AgAl2CuO4 (P-6m2) was studied in PET-OMAD-S (machine-learned potential), where its lowest zone-centre optic mode frequency (negative when imaginary) equals 63.73 cm-1, its average lattice thermal conductivity at 300 K equals 32.78 W m-1 K-1, its κL (⊥ c, 300 K) equals 37.82 W m-1 K-1, its κph ∥ c at 300 K equals 22.71 W m-1 K-1 and its average lattice thermal conductivity of the isotopically pure crystal at 300 K equals 33.11 W m-1 K-1. ordered Cd0.25Hg0.25Zn0.5Se (P-42m) (constrained to the CdHgZn2S4 lattice) was studied in SOGGA, where its lowest zone-centre optic mode frequency (negative when imaginary) equals -32.29 cm-1. Within SevenNet-0 (machine-learned potential), Al2GaGeLa2 (P-6m2) (-0.5% (0001) biaxial strain) is found to have a lowest zone-centre optic mode frequency (negative when imaginary) of 54.31 cm-1. Within HSE06 hybrid DFT, ordered Ga0.75Al0.25P0.5Sb0.5 (P3m1) is found to have a lowest zone-centre optic mode frequency (negative when imaginary) of 44.01 cm-1. CGe2SiSn4 (Amm2) (uniaxial strain ∥ [100]: +1.6%, transverse dimensions constant) was studied in PET-MAD-S 1.6 (machine-learned potential), where its lowest zone-centre optic mode frequency (negative when imaginary) equals 48.86 cm-1. Within GGA-PBEsol, MgSrF2 (R-3m) is found to have a lowest zone-centre optic mode frequency (negative when imaginary) of 31.32 cm-1. Within r2SCAN meta-GGA, AgBa2Cu (R3m) is found to have a lowest zone-centre optic mode frequency (negative when imaginary) of 45.27 cm-1. ClKSSr (R3m) was studied in PET-OMat-S (machine-learned potential), where its lowest zone-centre optic mode frequency (negative when imaginary) equals 91.87 cm-1, its average lattice thermal conductivity at 300 K equals 2.044 W m-1 K-1, its κL (⊥ c, 300 K) equals 2.535 W m-1 K-1, its κph ∥ c at 300 K equals 1.064 W m-1 K-1 and its average lattice thermal conductivity of the isotopically pure crystal at 300 K equals 2.060 W m-1 K-1. Within GGA-PBEsol, AlCu3S4 (I-42m) (uniaxial strain ∥ [001]: +2.25%, transverse dimensions constant) is found to have a lowest zone-centre optic mode frequency (negative when imaginary) of 95.83 cm-1. Within DFT-LDA, CuIn (P63/mmc) (+1.5% [1-100] uniaxial strain) is found to have a lowest zone-centre optic mode frequency (negative when imaginary) of 110.2 cm-1. Co3Fe2Mn (P4/mmm) was studied in HSE03, where its lowest zone-centre optic mode frequency (negative when imaginary) equals 151.4 cm-1. Within PET-OMAD-S (machine-learned potential), C3PbSi3Sn (Pm) (constrained to the GeSi3C3Sn lattice) is found to have a lowest zone-centre optic mode frequency (negative when imaginary) of 82.00 cm-1. Ca2Au2PSb (P3m1) (at 2 GPa) was studied in SevenNet-l3i5 (machine-learned potential), where its lowest zone-centre optic mode frequency (negative when imaginary) equals 52.46 cm-1. Within r2SCAN meta-GGA, ordered In0.75Al0.25Sb0.5As0.5 (R3m) (-1.2% (0001) biaxial strain) is found to have a lowest zone-centre optic mode frequency (negative when imaginary) of 29.35 cm-1. Within PET-MAD-S 1.6 (machine-learned potential), NbTe (P63/mmc) is found to have a lowest zone-centre optic mode frequency (negative when imaginary) of 136.8 cm-1. Mo3Ta (Immm) was studied in HSE06 hybrid DFT, where its lowest zone-centre optic mode frequency (negative when imaginary) equals 168.9 cm-1. Within DFT-LDA, Ba2Zn2Al (Immm) is found to have a lowest zone-centre optic mode frequency (negative when imaginary) of 62.69 cm-1. LiSbSr (P4/nmm) was studied in PET-MAD-S 1.6 (machine-learned potential), where its lowest zone-centre optic mode frequency (negative when imaginary) equals 81.49 cm-1. Within r2SCAN meta-GGA, ordered Mg0.5Hg0.5ThN2 (Pmm2) is found to have a lowest zone-centre optic mode frequency (negative when imaginary) of 51.10 cm-1. Bi2Mg4RbSb (P4/mmm) (constrained to the CsMg4SbBi2 lattice) was studied in r2SCAN meta-GGA, where its lowest zone-centre optic mode frequency (negative when imaginary) equals 36.41 cm-1. Ba5Se4Te (Immm) was studied in r2SCAN meta-GGA, where its lowest zone-centre optic mode frequency (negative when imaginary) equals 46.48 cm-1, its average lattice thermal conductivity at 300 K equals 4.194 W m-1 K-1 and its average lattice thermal conductivity of the isotopically pure crystal at 300 K equals 4.251 W m-1 K-1. L21 AlNbRu2 (+1.5% [111] uniaxial strain) was studied in HSE06 hybrid DFT, where its lowest zone-centre optic mode frequency (negative when imaginary) equals 200.7 cm-1. HfZrO4 (Pc) was studied in GGA-PBEsol, where its lowest zone-centre optic mode frequency (negative when imaginary) equals 112.9 cm-1. D022 NbNi3 (+1% [110] uniaxial strain) was studied in SG4, where its lowest zone-centre optic mode frequency (negative when imaginary) equals 184.8 cm-1.